Computed values

| compound | symmetry | method | result |
|---|---|---|---|
| Cs2TlBiF6 | Fm-3m | DD-r²SCANH with spin-orbit coupling | calculated E_g 4.46 eV |
| Hg3InBr3Cl3 | R-3 | HSE06 | calculated direct gap E_g^dir 2.75 eV |